First-principles data

r2SCAN on r2SCAN+rVV10 geometries run on hydroxylated (-111) surface of monoclinic HfO2 with 2.3 terminal and 2.3 bridging OH groups per nm², Br atom (bonded to Hf of the surface; accepting 2 H bonds from O) of reacted HBr (split into Br (on Hf) and H (on O)), coverage 0.76 per nm² (remark: other products may be lower) finished: Q_Bader of Br (ground state) = -0.69 e, atoms-in-molecules (AIM) charge on Br with the core vacancy present and its charge counted = 0.06 e, number of electrons gained by the adsorbate on core-hole formation from Bader analysis, which overestimates the charge transfer = 0.25
harmonic transition-state theory on RPBE//rev-vdW-DF2 run on Ru(CH3C(CH)C(CH2)CH3)(CO)3(ads) → Ru(CO)3(ads) + CH3C(CH)C(CH2)CH3(ads) on Ru(10-11) finished: decadic logarithm of the forward rate coefficient in s⁻¹ at 200 °C = 9.1, decadic logarithm of the forward rate coefficient in s⁻¹ at 300 °C = 9.5, decadic logarithm of the forward rate coefficient in s⁻¹ at 400 °C = 9.9
r2SCAN+rVV10 run on SiH2/CoSi2(111), clean surface, Si-Co-Si trilayer termination, coverage 0.91 per nm², intact finished: shortest interfacial Si–Si bond (adsorbate–surface) = 2.37 Å, closest bonding distance of adsorbate Si to surface Co = 2.26 Å, largest Δd(Si-H) on adsorption = -0.037 Å
rev-vdW-DF2 run on Al(CH3CH(CH2)CH3)Cl adsorbed on Al/Co-terminated CoAl(110) finished: sum of net atomic Bader charges over the adsorbate = 0.49 e, ΔΦ_ads at an area of 0.91 nm² per adsorbate = -0.33 eV, maximum harmonic vibrational wavenumber of the adsorbate = 2994 cm-1
DFT (r2SCAN) run on amorphous InGaZnO4 (a-InGaZnO4), Ga atom (bonded to 4 O; 2.92 Å from the defect) at interstitial H (charge -1; as H on metal; nearest metals Ga at 1.5 Å, Zn at 2.3 Å, Ga at 2.5 Å, Ga at 2.9 Å and Zn at 3.0 Å) (remark: not checked against measurements; a learned potential made the glass; the structure isn't a minimum in HSE06; usually not the lowest form at this charge; without the cell's charged background, about 0.2 eV higher per unit of positive charge; with the core hole its sign may differ) finished: initial-state Ga 1s binding energy relative to the average for gallium in the defect-free film = -0.05 eV, defect-induced initial-state shift in the Ga 1s binding energy of the same atom = 0.09 eV
r2SCAN-D4//ωB97X-D3(BJ) run on gaseous InMe(NMe2), name: (dimethylamido)(methyl)indium (remark: not checked against measurements) finished: ionization energy without geometry relaxation = 7.26 eV, adiabatic ionization energy (AIE) = 6.20 eV, electron affinity at the fixed neutral geometry = 1.06 eV, adiabatic electron affinity = 1.54 eV, vertical photodetachment energy of the anion = 1.74 eV
r2SCAN+rVV10 with HSE06 band edges run on 2H-molybdenum ditelluride in P6_3/mmc, #194, C substitutional on Te, with the pure elements as reservoirs (remark: not checked against measurements) finished: formation energy (EF = Eg/2) = 2.61 eV, favoured charge state with the Fermi energy at the middle of the band gap = 0.00 e
rev-vdW-DF2 run on the reaction AlI4* → AlI3* + I* on Al-terminated Al3Ta(110) (remark: this method missed its lab check; a bond is so stretched that an adsorbate may be little more than its pieces) finished: Ea from the adsorbed reactant = 0.03 eV
LC-ωPBE-D3(BJ)/SMD//B3LYP-D4 run on the aqueous cleavage of the Ta-N bond of TaO(OH)2-NHTaO(OH)2 (a cluster model of the oxidised surface of a nitride of Ta) by HF, 3 further explicit waters, etchant at 1 mol/L, a path on which the metal first binds the new group (remark: this method missed its lab check; the change with temperature is unreliable; B3LYP-D4 and ωB97M-V disagree, so the saddle may be misplaced; a lower path may exist; the metal has fewer neighbors than in many solids, so may react far more easily than its film; the metal may hold too few waters; ωB97M-V's barriers on metals are below measured ones; forms with a further bridge, which can be much lower, were left out) finished: log10(k_Eyring/s⁻¹) per bond at 80 °C with 1 mol/L etchant = -9.7
r2SCAN on HSE06 geometries run on alpha-quartz SiO2 in P3221, interstitial Cu, charge +2, spin 1/2, about C1 symmetry, nucleus: Cu with 4 O at 1.89 to 2.26 Å, part of the defect and with the most spin (remark: transition-metal guests' couplings missed their lab check; much of the isotropic part may be the PAW potential's error; the orbital term is left out, and may be large) finished: ⁶³Cu isotropic hyperfine constant = 169 MHz
r2SCAN+rVV10 run on a 6-atom Rh cluster on bare α-MoO3(010), lowest flat-lying form finished: shortest Rh-Rh distance in the cluster = 2.43 Å, nearest-neighbour distance to surface O = 1.98 Å, cluster charge by Bader (QTAIM) partitioning = 2.10 e, total Hirshfeld spin moment of the cluster = 0.0 μ_B, cluster–substrate binding energy excluding the relaxation of the detached cluster (positive = bound) = 9.30 eV
rev-vdW-DF2//r2SCAN+rVV10 run on clean Si(001)-2×1 with one Ga atom at the nearest top-layer site of the same type, not bonded to the site, reaction BH3(g) → BH2* + H* (dissociative adsorption) at the two atoms of one dimer (bare Si and bare Si), 2.36 nm² cell (remark: not checked against measurements) finished: adsorption energy prior to reaction, negative for binding = -1.95 eV, energy of reaction, from isolated reactants to product = -1.92 eV
DFT (PBEsol) run on the Σ11 (7 7 10)/(1 1 14)[1-10] asymmetric tilt grain boundary in bcc Ta (remark: not checked against measurements; a lower structure may exist; may depend on the cell's size) finished: work of separation = 4.58 J/m2
optB88-vdW//rev-vdW-DF2 run on adsorbed SiCl3F on Si-terminated Mo5Si3(110) (remark: the same calculation in rev-vdW-DF2 missed its lab check on binding energies) finished: harmonic ΔG_ads at 200 °C, 10 Pa = 0.72 eV, harmonic ΔG_ads at 300 °C, 10 Pa = 0.95 eV, harmonic ΔG_ads at 400 °C, 10 Pa = 1.19 eV
harmonic transition-state theory on optB88-vdW//rev-vdW-DF2 run on surface step CCHCHCHCC* + O* → CCCHCHCC* + OH* on the (321) face of molybdenum (remark: the same calculation in rev-vdW-DF2 missed its lab check on barriers) finished: log10 of the forward rate coefficient in s⁻¹ per surface site at 200 °C, for unit coverages of the reactants = -3.7, log10 of the forward rate coefficient in s⁻¹ per surface site at 300 °C, for unit coverages of the reactants = -0.8, log10 of the forward rate coefficient in s⁻¹ per surface site at 400 °C, for unit coverages of the reactants = 1.3, log10 of the backward rate constant in site⁻¹ s⁻¹ at 300 °C and unit coverages = 3.7
DFT (PBEsol) run on polar o-phase HfO2 with Si on 6.25% of cation sites, the dopants occupying neighbouring cation planes one after another, perpendicular to the Pca2_1 c axis, stress-free, Hf30Si2O64 cell, uniform polarization reversal through the tetragonal structure (remark: the same calculation in r2SCAN+rVV10 missed its lab check; the tetragonal structure is distorted; real films switch at far lower fields) finished: intrinsic coercive field for forward switching, from the steepest slope of the energy path = 10.7 MV/cm, Ec (intrinsic, max. path slope, backward) = 10.7 MV/cm
r2SCAN+rVV10 run on clean W(110), reaction Hf(MeCp)2Me(OMe) → Hf(MeCp)2(OMe)* + Me* (Hf(MeCp)2Me(OMe) = methoxo(methyl)bis(methylcyclopentadienyl)hafnium) at a full inhibitor layer of acetylacetone (enol) (bound by Hacac → C5H7O2* + ½ H2; 2.7 per nm²), 1.48 nm² cell (remark: not checked against measurements; the inhibitors move aside, over an unknown barrier) finished: final-state energy with products adsorbed, relative to reactants at infinite separation = 1.00 eV
binary-encounter-Bethe (BEB) theory on Hartree-Fock orbitals with an ωB97M-V threshold run on gaseous InCl3, name: indium trichloride (remark: not checked against measurements) finished: total electron-impact ionization cross section at 12 eV = 0.0268 Å², total electron-impact ionization cross section at 15 eV = 1.50 Å², total electron-impact ionization cross section at 20 eV = 4.69 Å², total electron-impact ionization cross section at 30 eV = 8.62 Å², total electron-impact ionization cross section at 50 eV = 11.9 Å², total electron-impact ionization cross section at 70 eV = 12.6 Å²
ωB97X-D3(BJ) run on reactant complex of the gas-phase abstraction Al(CH3CH(CH3)O)(CH3)2 + OH → Al(CH3CH(CH2)O)(CH3)2 + H2O, doublet finished: relative entropy at 298 K and 1 bar (vs. separated reactants) = -142.6 J/(mol K), Al···O separation in the additional bonding contact between the reactants = 1.72 Å, Mayer bond order of the extra aluminum–oxygen bond connecting the two reactant fragments = 1.17, Hirshfeld charge of the first reactant fragment = 0.26 e, α minus β electron population on the first reactant's atoms = 0.97
ωB97M-V/C-PCM//B3LYP-D4 run on H3PO4-assisted hydrolysis of the Si–N bond in the silicon nitride cluster model Si(NHSiH3)F2-NHSiH3 in aqueous solution, 3 further explicit waters, etchant at 1 mol/L, associative path (remark: this method missed its lab check) finished: Gibbs energy of the seventh transition state relative to the separated reactants (H transfer, 25 °C) = 31.5 kJ/mol, Gibbs free energy of intermediate 7 (adduct) relative to the separated reactants at 25 °C = 7.0 kJ/mol, Gibbs energy of the eighth transition state relative to the separated reactants (Si-N breaks, 25 °C) = 33.4 kJ/mol, ΔG of the product complex vs. separated reactants (25 °C) = -31.4 kJ/mol
PBE0-D3(BJ)/SMD//B3LYP-D4 run on SiF3-N(SiH3)2 + H2O reaction in aqueous solution (Si–N cleavage, silicon nitride cluster model), 3 further explicit waters, in pure water, associative path (remark: this method missed its lab check; no saddle was found, so a constrained structure stands in for it) finished: ΔG‡(TS1) vs. separated reactants (Si–O formation + H transfer, 25 °C) = 36.0 kJ/mol
DFT (r2SCAN) run on silicon (Si), N substitutional, charge -1, C3v symmetry, local vibrational mode: the only one, 2-fold degenerate finished: mode frequency (harmonic) = 683 cm-1, harmonic frequency calculated in the 64-atom host supercell with one k-point = 679 cm-1, localised-mode wavenumber in the harmonic approximation for ¹⁵N rather than ¹⁴N on the defect's N site = 665 cm-1
B3LYP-D4/C-PCM run on the aqueous cleavage of the Si-N bond of Si(CH3)(OH)2-NHSiH3 (a cluster model of SiCN) by HF with H3O⁺, 3 further explicit waters, etchant at 1 mol/L, its parts already together, associative path (remark: this method missed its lab check; ωB97M-V's Si-N barriers are far below those from measured etch rates) finished: ΔG at 25 °C from the lower to the upper of the two points defining the ωB97M-V barrier = 27.9 kJ/mol
DFT (r2SCAN) run on L10 NiZn (remark: not checked against measurements) finished: Ni-s fraction of the projected DOS at the Fermi energy = 13 %, Ni p contribution to the projected density of states at the Fermi level = 10 %, Ni-d fraction of the projected DOS at the Fermi energy = 55 %, Zn-s fraction of the projected DOS at the Fermi energy = 10 %, Zn p contribution to the projected density of states at the Fermi level = 10 %, Zn-d fraction of the projected DOS at the Fermi energy = 2 %